Calculated properties

Crystal & Case & Method & Remark & Result \\
\hline
pair of neutral S and Lu atoms in vacuum & lowest electronic state found, head-on collision, by centre-of-mass energy & scalar-relativistic r2SCAN & not checked against measurements & r$_{min}$(E = 1000 eV) 0.573 Å; r$_{min}$(E = 3000 eV) 0.4047 Å \\
pair of neutral Ti and Sb atoms in vacuum & lowest electronic state found, head-on collision, by centre-of-mass energy & scalar-relativistic PBE0 & not checked against measurements & r$_{min}$(E = 1000 eV) 0.608 Å; r$_{min}$(E = 3000 eV) 0.4227 Å \\
homonuclear pair of neutral rubidium atoms in isolation & lowest electronic state found, head-on collision, by centre-of-mass energy & scalar-relativistic CCSD(T) & not checked against measurements & r$_{min}$(E = 1 eV) 2.660 Å; r$_{min}$(E = 3 eV) 2.317 Å; r$_{min}$(E = 10 eV) 1.932 Å; r$_{min}$(E = 30 eV) 1.579 Å; r$_{min}$(E = 100 eV) 1.203 Å; r$_{min}$(E = 300 eV) 0.895 Å \\
pair of neutral Rb and Cs atoms in vacuum & lowest electronic state found, head-on collision, by centre-of-mass energy & scalar-relativistic PBE0 & not checked against measurements & r$_{min}$(E = 1 eV) 2.829 Å; r$_{min}$(E = 3 eV) 2.449 Å; r$_{min}$(E = 10 eV) 2.042 Å; r$_{min}$(E = 30 eV) 1.679 Å; r$_{min}$(E = 100 eV) 1.292 Å; r$_{min}$(E = 300 eV) 0.972 Å \\
pair of neutral S and Os atoms in vacuum & lowest electronic state found, head-on collision, by centre-of-mass energy & scalar-relativistic PBE0 & not checked against measurements & r$_{min}$(E = 300 eV) 0.820 Å; r$_{min}$(E = 1000 eV) 0.586 Å; r$_{min}$(E = 3000 eV) 0.4137 Å \\
an isolated pair of neutral Ni and W atoms & lowest electronic state found, head-on collision, by centre-of-mass energy & scalar-relativistic PBE0 & not checked against measurements & r$_{min}$(E = 300 eV) 0.851 Å; r$_{min}$(E = 1000 eV) 0.645 Å; r$_{min}$(E = 3000 eV) 0.4711 Å \\
pair of neutral Mn and Sb atoms in vacuum & lowest electronic state found, head-on collision, by centre-of-mass energy & scalar-relativistic PBE0 & not checked against measurements & r$_{min}$(E = 1000 eV) 0.614 Å; r$_{min}$(E = 3000 eV) 0.4375 Å \\
pair of neutral Al and Ga atoms in vacuum & lowest electronic state found, head-on collision, by centre-of-mass energy & scalar-relativistic PBE0 & not checked against measurements & r$_{min}$(E = 1000 eV) 0.4614 Å; r$_{min}$(E = 3000 eV) 0.307 Å \\
pair of neutral Ge and Sr atoms in vacuum & lowest electronic state found, head-on collision, by centre-of-mass energy & scalar-relativistic LDA & not checked against measurements & r$_{min}$(E = 1000 eV) 0.612 Å; r$_{min}$(E = 3000 eV) 0.4291 Å \\
pair of neutral As and Y atoms in vacuum & lowest electronic state found, head-on collision, by centre-of-mass energy & scalar-relativistic CCSD(T) & not checked against measurements & r$_{min}$(E = 1 eV) 1.937 Å; r$_{min}$(E = 3 eV) 1.850 Å; r$_{min}$(E = 10 eV) 1.658 Å; r$_{min}$(E = 100 eV) 1.117 Å; r$_{min}$(E = 300 eV) 0.852 Å; r$_{min}$(E = 1000 eV) 0.618 Å \\
an isolated pair of neutral B and Co atoms & lowest electronic state found, head-on collision, by centre-of-mass energy & scalar-relativistic CCSD(T) & not checked against measurements & r$_{min}$(E = 1 eV) 1.267 Å; r$_{min}$(E = 3 eV) 1.191 Å; r$_{min}$(E = 10 eV) 1.046 Å; r$_{min}$(E = 30 eV) 0.873 Å; r$_{min}$(E = 100 eV) 0.676 Å; r$_{min}$(E = 300 eV) 0.4976 Å \\
pair of neutral Mo and Ag atoms in vacuum & lowest electronic state found, head-on collision, by centre-of-mass energy & scalar-relativistic CCSD(T) & not checked against measurements & r$_{min}$(E = 1 eV) 2.063 Å; r$_{min}$(E = 30 eV) 1.448 Å; r$_{min}$(E = 100 eV) 1.160 Å; r$_{min}$(E = 300 eV) 0.922 Å; r$_{min}$(E = 1000 eV) 0.693 Å \\